## monoclinic Sn6Al2PN (C2/m)
r²SCAN results
mean first-shell distance at the Sn site: 2.552 Å

## B19 WIr, +2.4% [001] uniaxial strain, lateral dimensions fixed
r²SCAN results
computed band-gap energy: 0.00 eV

## Mg2Cu2Ga3 (C2/m)
r²SCAN results
enthalpy of formation: -0.17 eV per atom

## β-tridymite SiO2, shear strain of +2.25% between the [11-20] and [0001] directions
mTASK results
remark: doubtful
directional harmonic mean hole mass ⟨1/m_h*⟩⁻¹: 1.438 m₀

## ζ′-Au5Sn, +3% (0001) biaxial strain, out-of-plane dimension fixed
mBEEF results
remark: doubtful: the k-mesh, or the interpolation on it, may be too coarse
density of electronic states g(E) within roughly 0.2 eV on either side of the Fermi level: 0.309 states/eV per atom

## Ag2SiTe3 (Imm2)
HSEsol results
computed band-gap energy: 0.00 eV

## monoclinic NbPdNi2Si4 (Pm)
r²SCAN results
density of electronic states g(E) within roughly 0.2 eV on either side of the Fermi level: 0.342 states/eV per atom

## monoclinic Ba2LaIrO6 (C2/m)
vdW-DF-cx results
density of electronic states g(E) within roughly 0.2 eV on either side of the Fermi level: 0.416 states/eV per atom
spin polarization near the Fermi level: -63.35 %
maximum spin magnetic moment on a single atom: 1.023 Bohr magnetons

## Ta3Ag2 (I4/mmm)
SCAN results
remark: doubtful: it includes the strain energy of another functional's geometry
enthalpy of formation: 0.15 eV per atom

## SrMnF6 (P312)
GGA-PBEsol results
elastic constant C44: 32.22 GPa
maximum spin magnetic moment on a single atom: 2.693 Bohr magnetons
magnetocrystalline anisotropy energy (positive for an easy axis): -0.005 meV/atom
magnetocrystalline anisotropy energy density (positive for an easy axis): -0.050 MJ/m³
Poisson's ratio ν_H in the Hill approximation: 0.344
polycrystalline longitudinal sound velocity: 3.946 km s⁻¹

## monoclinic Ag2Sb2MnSe6 (C2), 44% unlike-species pairs, C2 ordering
EV93 results
net spin moment: 0.34 Bohr magnetons per atom

## orthorhombic LuFeSi (Pnma), constrained to the ScFeSi lattice
HSE06 results
computed band-gap energy: 0.00 eV

## monoclinic Ca2Ru3O8 (C2/m)
r²SCAN results
remark: doubtful
enthalpy of formation: -1.81 eV per atom

## hexagonal VNiGe (P-6m2), shear strain of +3% between the [0001] and [1-100] directions
GGA-PBEsol results
reflectance at 589 nm: 48.52 %
RI at 589 nm: 3.656
extinction coefficient κ (λ = 589 nm): 2.593
RI at 193 nm: 2.023
extinction coefficient κ (λ = 193 nm): 2.456

## tetragonal Rb2SbSeCl5 (I4mm), shear strain of +1.12% between the [110] and [001] directions
TPSSh results
computed band-gap energy: 1.09 eV

## CsK5P2 (P3m1), on the lattice of RbK5P2
GGA-PBEsol results
B_0: 17 GPa